DFT results

When the (001) Al3La5Ni2 surface (Cmcm) (terminated by Ni over La2Al2 and, on the other side, terminated by La3Al over Ni) is calculated with r²SCAN, the mean surface energy γ is 1.01 J/m^2 and the directionally averaged mean tensile surface stress f is 0.7 N/m.
When the (100) Al20GdV2 surface (Fd-3m) (terminated by 4 Al over Al and, on the other side, terminated by 2 Al over GdAl4) is calculated with r²SCAN, the mean surface energy γ is 1.20 J/m^2 and the directionally averaged mean tensile surface stress f is 2.6 N/m.